First-principles data

hydroxylated m-ZrO₂(1̄11) with 4.5 bridging OH/nm², reaction butanal → butanal* (bound by its C and its O), 1.33 nm² cell by r2SCAN+rVV10 → length of the new C-O bond in the product 1.58 angstrom, length of the new O-Zr bond in the product 2.17 angstrom